At the HSE06 level, CuHg2PCl2 (Fdd2) shows a theoretical Eg of 2.46 eV.
According to HSE06, Te2SO7 (Pmn2_1) has a theoretical Eg of 4.96 eV.
At the DD-RSH-CAM level, aluminum monophosphide (P6cc) shows a theoretical Eg of 3.14 eV. When AlP (zinc blende, F-43m) is measured, the band gap is 2.43 eV (298 K).
At the HSE06 level, Ti3V2As3 (P6_3/mcm) shows a theoretical Eg of 0.00 eV.
According to HSE06, ZnZrS (P4/nmm) has a theoretical Eg of 0.00 eV.
At the HSE06 level, Ca4Cd3ZnHf8O24 (Pmc2_1) shows a theoretical Eg of 4.94 eV.
At the HSE06 level, Ba3VSe5 (P-3c1) shows a theoretical Eg of 0.51 eV.
According to HSE06, orthorhombic lanthanum iron oxide (Pnma) has a theoretical Eg of 3.66 eV.
According to HSE06+D3, CsCaGaTe3 (Cmcm) has a theoretical Eg of 1.41 eV.
According to HSE06, Sc2Ge3Br12 (Pm) has a theoretical Eg of 3.19 eV.
According to HSE06, Na2LiCuMg2Te4 (C2/m) has a theoretical Eg of 2.74 eV.
At the r2SCAN level, TaNb (P4_2/mmc) shows a theoretical Eg of 0.00 eV.
According to HSE06+D3, diindium pentatelluride (Cc) has a theoretical Eg of 1.42 eV.
At the HSE06 level, In2Ga3AlAs6 (P2_1) shows a theoretical Eg of 1.32 eV.
At the r2SCAN level, CsHf2TaS6 (P6_3/mcm) shows a theoretical Eg of 0.00 eV.
According to HSE06, MnFe2S4 (I-4) has a theoretical Eg of 2.03 eV.
According to HSE06, Mg5SnV12O36 (C2/m) has a theoretical Eg of 1.78 eV.
According to HSE06, RbDyO2 (P6_3/mmc) (remark: 4f levels left out) has a theoretical Eg of 5.28 eV.
At the DD-r²SCANH with spin-orbit coupling level, LiZnSnSbO6 (Pnn2) shows a theoretical Eg of 5.27 eV.
According to HSE06, B-diniobium pentoxide has a theoretical Eg of 4.07 eV. Measurements on Nb2O5 (phase not stated) find a band gap of 3.4 eV (approximate).
According to HSE06, La17CmO24Cl6 (P2/m) has a theoretical Eg of 3.04 eV.
According to HSE06, Na4Ag2VCl8 (I4/mmm) has a theoretical Eg of 2.81 eV.
According to HSE06, CuGaTeS (Cc) has a theoretical Eg of 1.62 eV.
According to HSE06 with spin-orbit coupling, Sr4Sb2O (I4mm) has a theoretical Eg of 1.38 eV.